Computed values

GeO8Sn3 in C2/m, #12
functional: DFT (PBEsol)
average electron effective mass: 0.18 m_0

C2NbTaV in R3m, #160, uniaxial [0001] strain of +2.25%
functional: PET-OMAD-S (machine-learned potential)
strain-induced change in total energy: 5.802 meV atom⁻¹
σ (uniaxial, tension positive): 6.696 GPa

LaO6RuSc2 in R3, #146, strained +6.75% in shear between [0001] and [1-100]
functional: HSE06+D3(BJ)-ATM
largest on-site spin moment: 0.637 μ_B

NaNiGe2O6 in C2/c
functional: PBE+U
magnetization M: 0.10 Bohr magnetons per atom

PtS4Sn, freestanding sheet
functional: WC
CBM depth below vacuum: 4.80 eV

Ba4CaO5 in I4/mmm, #139, -0.8% (100) biaxial strain
functional: DFT (PBE)
mean atomic volume: 20.6 A^3/atom

Pb2ZrTiO6 in I4/m, +1% biaxial strain in the (110) plane
functional: DFT (PBEsol)
mean atomic volume: 13.1 A^3/atom

GaInSeTe in R3m, #160
functional: PBE+D3(BJ)
remark: without LO-TO splitting
highest optical phonon frequency at Γ: 250 cm^-1

FePtNi2 in P2/m
functional: SevenNet-0 (machine-learned potential)
bulk modulus B: 173 GPa

Ru9Pt in P-6m2, at 1.5 GPa
functional: DFT (PBEsol)
mean atomic volume: 13.4 A^3/atom

AsNb3P2 in Cm, #8, +3% (001) biaxial strain
functional: PET-MAD-S 1.6 (machine-learned potential)
mean atomic volume: 17.1 A^3/atom

Nb2CN in Pmm2, -2% biaxial strain in the (100) plane
functional: SevenNet-l3i5 (machine-learned potential)
strain-induced change in total energy: 15.71 meV atom⁻¹
mean in-plane stress (negative in compression): -11.20 GPa